Computed values

1. Ge₆La₂Pd (space group Cmce, orthorhombic): DFT (r2SCAN) ρ 6.97 g/cc, E_compound − E_competing phases -2 meV atom⁻¹, cohesive energy (E_coh) 4.57 eV atom⁻¹, electronic DOS g(EF) 0.23 per eV per atom [experimental value: Ge6La2Pd (La2AlGe6 type, C2/m): density = 7.09 g/cm³ (single crystal, X-ray density, single-crystal X-ray diffraction)]
2. AlAs₂GaO₈ (space group P1̄, triclinic), (010) surface: DFT (r2SCAN) ionization potential (semilocal DFT) 9.19 eV, electron affinity at the semilocal level 6.24 eV
3. B2 FeTi, (110) surface, NM calculation: DFT (r2SCAN) surface energy σ 2.95 J m-2
4. RbScTe₂ (space group R3̄m, rhombohedral): r2SCANh net spin moment 0.00 μB/atom
5. Ni₈Si₁₃Zn₃ (space group F4̄3m, cubic): DFT (r2SCAN) net spin moment 0.00 μB/atom
6. CaS₅Si₂ (space group Cmce, orthorhombic): DFT (r2SCAN) ρ 2.14 g/cc, E_compound − E_competing phases 26 meV atom⁻¹, cohesive energy (E_coh) 4.45 eV atom⁻¹
7. ZnSiN2 (space group I-42d): hybrid DFT (HSE06) net spin moment 0.00 μB/atom
8. HfCo2 (space group P63/mmc), (21-30) surface: DFT (r2SCAN) E_vac − EF 4.00 eV
9. Ge₈Si₇Sn₁₅TcTe (space group P1, triclinic): DFT (r2SCAN) mean atomic volume 28.2 Å3/atom
10. HfZn2Al (space group P4/mmm): DFT (r2SCAN) mean atomic volume 16.1 Å3/atom
11. Ba₃O₇Ti₂ (space group I4/mmm, tetragonal): r2SCAN+U formation energy from the elements -3.35 eV atom⁻¹
12. BeN₂Th (space group Pnma, orthorhombic): DFT (r2SCAN) formation energy from the elements -1.53 eV atom⁻¹
13. LuRh2B2 (space group I4/mmm), (001) surface: DFT (r2SCAN) surface energy σ 1.91 J m-2
14. MgNi₃Sb₃ZnZr (space group Cm, monoclinic), compare: mixture: RPBE V_RPBE 19.26 Å3/atom, RPBE formation energy -0.441 eV atom⁻¹
15. CoSe (space group R3m, rhombohedral): DFT (r2SCAN) net spin moment 0.00 μB/atom
16. CaCdFeGaO₅ (space group P2₁2₁2₁, orthorhombic): DFT (r2SCAN) bulk modulus B0 144 GPa
17. HfPt₅Zn (space group P4/mmm, tetragonal): DFT (r2SCAN) net spin moment 0.00 μB/atom
18. Ge₃Hf₂Sc₃ (space group P6₃/mcm, hexagonal): DFT (r2SCAN) bulk modulus B0 110 GPa
19. Ag₃CaO₁₂V₂Zn₂ (space group Pn3̄, cubic), (111) surface: DFT (r2SCAN) surface energy σ 0.92 J m-2
20. Mg2SeS (space group R-3m): the study of doping limits (r2SCAN+rVV10, against HSE06's band edges) p-type pinning energy relative to the VBM -0.20 eV, n-type dopability limit below the conduction-band minimum (CBM) -0.11 eV
21. Au₄CsCu (space group Cmmm, orthorhombic), (221) surface: DFT (r2SCAN) E_vac − EF 2.91 eV
22. C₉Cr₆HfTi₅ (space group Cm, monoclinic): DFT (r2SCAN) G 141 GPa, modulus of elasticity in tension 338 GPa
23. Bi12MnO20 (space group I222), (110) surface, slab: large: the study of adsorption in HSE06 (starting from r2SCAN's structures) OH adsorption energy (HSE06) 0.21 eV
24. MnTiV4O14 (space group R-3): r2SCAN+U mean atomic volume 14.5 Å3/atom